First-principles data

r2SCAN meta-GGA run on V6WCr intermetallic in P4/mmm finished: V/N = 13.3 Å^3/atom
r2SCAN meta-GGA run on ordered Sr0.5Ca0.5ZrO3 in P4/mmm finished: V/N = 14.1 Å^3/atom
GFN1-xTB (tight binding) run on GeSi13 in Cm, at 1 GPa finished: V/N = 21.9 Å^3/atom
MS-B86bl run on SrAuO2 in C2/m, -1% uniaxial strain along [010] finished: V/N = 16.3 Å^3/atom
r2SCAN+D3(BJ) run on N2O in Pnma finished: V/N = 14.4 Å^3/atom
DFT (PBEsol) run on NbCoCu4 intermetallic in F-43m finished: V/N = 12.1 Å^3/atom
DFT (PBEsol) run on Cu4As6N12O in I-43m, at 3 GPa finished: V/N = 12.5 Å^3/atom
MACE-MPA-0 (machine-learned potential) run on Ag2HgPbS2Te2 in C2, -2% uniaxial strain along [010] finished: V/N = 30.6 Å^3/atom
r2SCAN meta-GGA run on CaPdP (calcium palladium phosphide) in P63/mmc, -1% biaxial strain in the (10-10) plane finished: V/N = 19.7 Å^3/atom
rVV10 run on C2H6ISb in Pbca finished: V/N = 14.5 Å^3/atom
r2SCAN meta-GGA run on NbMo8 in I4/mmm finished: V/N = 15.9 Å^3/atom
WC run on Al3NP2 in P3m1 finished: V/N = 16.9 Å^3/atom
SevenNet-0 (machine-learned potential) run on FeCoAl2 in P4/mmm finished: V/N = 11.7 Å^3/atom
GFN1-xTB (tight binding) run on ordered Bi2S0.5Se0.5Te2 in R3m finished: V/N = 27.9 Å^3/atom
r2SCAN meta-GGA run on Sc2GeO4 in Fd-3m finished: V/N = 13.2 Å^3/atom
DFT (PBEsol) run on TiMo2Si2C5 in P3m1 finished: V/N = 11.7 Å^3/atom
r2SCAN meta-GGA run on La3Pt3InGaSn in Pm, -3% biaxial strain in the (100) plane finished: V/N = 22.6 Å^3/atom
r2SCAN meta-GGA run on sulvanite-type Cu3NbTe4 in P-43m finished: V/N = 27.0 Å^3/atom
r2SCAN+rVV10 run on Nb2SnReSe8 in Cm, +2.25% uniaxial strain along [010] finished: V/N = 23.0 Å^3/atom
MACE-MPA-0 (machine-learned potential) run on ordered InO3Br0.5Cl0.5 in R3m finished: V/N = 17.7 Å^3/atom
HSE06 hybrid DFT run on Pt8SeS7 in P1, -1.6% uniaxial strain along [010] finished: V/N = 17.2 Å^3/atom
r2SCAN meta-GGA run on Cu2TlBSe4 in Ama2 finished: V/N = 21.2 Å^3/atom
DFT (PBEsol) run on Ta4CrFe3 intermetallic in I4/mmm finished: V/N = 13.9 Å^3/atom
rVV10 run on Hf3TaS2Te5Se in Pm, +3% biaxial strain in the (010) plane finished: V/N = 29.3 Å^3/atom